First-principles data

| compound | symmetry | system | theory | remark | result |
|---|---|---|---|---|---|
| GeBi2Te4 | No. 166 | substitutional Si on the Te site (3-fold site), with 6.25% silicon | r2SCAN+rVV10 | - | total spin magnetic moment of the cell 0.001 μB; maximum local spin moment 0.000 μB |
| L12 Ni3Al | - | substitutional Cu on the Al site, 1-in-8 replacement | DFT (PBEsol) | - | average DOS within approximately ±0.4 eV of the Fermi level 1.050 states/eV per atom; spin polarization around the Fermi energy -27.48 %; total spin magnetic moment of the cell 6.704 μB; maximum local spin moment 0.316 μB |
| YbFe2 | P63/mmc | Co substituting for Fe (site 1 of 2), 12.5% Co | PBEsol+SOC | 4f moments left out | average DOS within approximately ±0.4 eV of the Fermi level 1.196 states/eV per atom; total spin magnetic moment of the cell 13.35 μB; maximum local spin moment 1.855 μB; maximum magnitude of the site-projected orbital moment 0.074 μB |
| LaRhSn | P31m | Bi substituting for Sn, 1 in 9 | HISS | - | average DOS within approximately ±0.4 eV of the Fermi level 0.477 states/eV per atom |
| Sr2Zn3 | No. 64 | (110) slab, 5.0 Å slab | HSE06 hybrid DFT | - | average DOS within approximately ±0.2 eV of the Fermi level 0.500 states/eV per atom |
| MgAl2O4 | No. 63 | substitutional Ag on the Mg site, 1-in-10 replacement | PET-OMat-S (machine-learned potential) | - | substitution energy 6.4 eV |
| ordered Mg0.75Zn0.25La | No. 123 | neutral vacant La site (8-fold site), pure-element reservoirs, 32-atom supercell | HSE06 hybrid DFT | doubtful: it includes the strain energy of another functional's geometry | ΔEf 1.9 eV |
| Co2Zr3Si4 | No. 12 | substitutional Mo on the Zr site (13-fold site), 1-in-9 replacement | vdW-DF2 | - | substitution energy 1.5 eV |
| Y4Ir7Ge6 | No. 229 | neutral Ir on the Y site, pure-element reservoirs, 34-atom supercell | DFT (PBEsol) | - | ΔEf 4.3 eV |
| full-Heusler FeCo2Ge | - | substitutional Ga on the Fe site, 1-in-8 replacement | MACE-MPA-0 (machine-learned potential) | - | substitution energy -0.1 eV |
| Cs2ReFBr5 | No. 107 | (100) slab, 14.9 Å slab | r2SCAN+D3(BJ) | not the ground state | net spin moment 0.3 μ_B/atom |
| In2AlPAs2 | P3m1 | neutral P vacancy (next to 3 Al and 1 In), 48-atom cell, from the pure elements | DFT-LDA | doubtful: it includes the strain energy of another functional's geometry | ΔEf 3.2 eV |